DFT results

the gas-phase reaction YCp3(CO) → YCp3 + CO by a collision-limit estimate on CCSD(T)//PBE0-D3(BJ) (remark: not checked against measurements) -> upper limit of log10 k∞ (k∞ in s⁻¹) at 200 °C 12.9